Calculations on the etch step (*N)2(*NH)Si(NH2) + HF(g) + NH3(g) → (*N)(*NH)SiF(NH2) + *NH + NH3(g) (HF breaking the Si-N back bond (to *N), with NH3 as the proton's relay) on amorphous Si3N4 with 4.3 NH2 and 4.3 NH per nm² (at the Si that starts bonded to N at 1.71, N at 1.71, N at 1.81 and N at 1.85 Å, whose 1.81 Å bond breaks, 1.16 nm² cell) with RPBE//r2SCAN+rVV10 (remark: not checked against measurements; one patch of a glass that a learned potential made; one site of one small amorphous model; the surface is metastable, as it has a lower form) yield a ΔE_rxn (separated reactants → separated products, best site found) of -1.77 eV.
With r2SCAN with semicore states, we obtain for an In atom (bonded to 6 O at 2.04 to 2.61 Å) in amorphous phase of In-Ga-Zn-O with 1:4:1 cation stoichiometry (quenched, defect-free, sample ID 6) (remark: such values missed their lab check, which had only other elements; a learned potential made the glass) a ¹¹⁵In nuclear quadrupole coupling constant (C_Q) of 265 MHz.